{"formula": "As segregated at the Σ5 (310)[001] symmetric tilt grain boundary in bcc Mo", "case": "substitutional at the most open Mo site, one solute per 0.78 nm²", "xc": "DFT-r2SCAN", "remark": "this method missed its lab check", "E_seg vs. substitutional solute in bulk Mo (E_seg < 0: segregation favored) [eV]": -0.82}